Computed values

Q: What does r2SCAN+D3(BJ) give for ordered Hf0.5Zr0.5SnSe2Te2 (C2/m, monoclinic)?
A: The volume is 28.4 Å³/atom.

Task: estimate the r2SCAN result for RbK2InCl4 (P2/m, monoclinic) (-1.5% isotropic strain within the (001) plane) (remark: without LO-TO splitting).
Answer: highest zone-center phonon 153 cm-1

Task: estimate the LDA+SOC result for Ti3Mg2 (R-3m, rhombohedral).
Answer: calculated band gap 0.00 eV

Q: What does N12 give for Nb2PtNi (I4/mmm, tetragonal)?
A: The volume is 15.0 Å³/atom.